With r²SCAN, we obtain for orthorhombic HoPdGe (space group Imm2) an occupation n_4p per Ge atom of 3.1 and a germanium 4p band centre (filled states only, Fermi level at zero) of -2.93 eV. Calculations on monoclinic Ba₂CeYO₆ (space group P2₁/c) with r²SCAN yield an occupation n_4d per Y atom of 1.3, an yttrium 4d band centre (filled states only, Fermi level at zero) of -1.92 eV, an occupation n_2p per O atom of 4.9 and an oxygen 2p band centre (filled states only, Fermi level at zero) of -1.30 eV. With r²SCAN, we obtain for monoclinic Mn₂Pd₈Sn (space group C2/m) an occupation n_5p per Sn atom of 2.5 and a tin 5p band centre (filled states only, Fermi level at zero) of -4.13 eV. Calculations on monoclinic Bi₂Cu(SeO₃)₄ (space group P2₁/c) with r²SCAN+U yield an occupation n_6s per Bi atom of 1.9, an occupied Bi 6s band centre relative to the VBM of -7.97 eV, an occupation n_6p per Bi atom of 1.2, an occupied Bi 6p band centre relative to the VBM of -3.96 eV, an occupation n_3d per Cu atom of 9.2 and an occupied Cu 3d band centre relative to the VBM of -3.40 eV.